Task: estimate the PBEsol result for MgInAlSe4 (I-4, no. 82) ((110) in-plane biaxial strain of +1.5%).
Answer: wavenumber of the lowest-lying optical phonon at the Brillouin zone centre (negative if imaginary) 65.61 cm⁻¹, average high-frequency dielectric constant 6.170 and directionally averaged long-wavelength refractive index 2.484

Task: estimate the PET-OMat-S (machine-learned potential) result for HfSeH2 (I4mm).
Answer: elastic modulus C44 67.14 GPa, ν (Hill average) 0.188, longitudinal wave velocity of the polycrystalline aggregate 4.578 km/s, transverse sound velocity v_t of the polycrystalline aggregate 2.837 km/s and Debye temperature from elastic wave velocities 397.3 K

Q: What does PBEsol give for Sn5Se4Te (R-3m)?
A: The wavenumber of the lowest-lying optical phonon at the Brillouin zone centre (negative if imaginary) is 30.68 cm⁻¹.

Task: estimate the r2SCAN result for ZrTa3Ge2 (Fmm2, no. 42).
Answer: intrinsic resistivity at 300 K 42.3 μΩ-cm

Q: What does r2SCAN give for Cd3HgSb4As4 (R3m, no. 160)?
A: The cell volume per atom is 25.6 Å³ per atom.

Q: What does SCAN give for Mg2Hf4CN (P-3m1, no. 164)?
A: The calculated VBM–CBM gap is 0.00 eV.

Q: What does PBEsol give for VAl2W3 (P4/mmm, no. 123)?
A: The bulk modulus K is 220 GPa.

Task: estimate the r2SCAN result for ordered Zr0.5Ti0.5W2 (F-43m, no. 216).
Answer: volumetric mass density 13.56 g/cm3, mean nearest-neighbour distance 2.817 Å, a-axis lattice constant 7.538 Å and mean distance d_avg of the 16 nearest atoms from the Ti site 3.160 Å